formula	space group	case	theory	remark	result
orthorhombic AlAs₂Ga₃Sb₂	Cmm2	neutral Al on the As site (AlAs), 32-atom supercell, referenced to the pure elements	PBEsol	-	formation energy 2.08 eV
orthorhombic Ni₃RhSb₄Sr₂	C222	Cu incorporated on the Ni sublattice (CuNi) (4-fold site), 1/9 substitution	PBEsol	-	density of electronic states g(E) within roughly 0.4 eV on either side of the Fermi level 0.584 states/eV per atom
monoclinic CHf₅N₅Ti	Pm	neutral N vacancy defect (VN) (site 3 of 5), 24-atom host supercell	r2SCAN+SOC	-	density of electronic states g(E) within roughly 0.4 eV on either side of the Fermi level 0.297 states/eV per atom
ScVFe4	F-43m	-	PBEsol	doubtful	density of electronic states g(E) within roughly 0.4 eV on either side of the Fermi level 1.177 states/eV per atom; spin polarisation near the Fermi level -17.48 %; largest local spin magnetic moment μ_spin 1.671 μ_B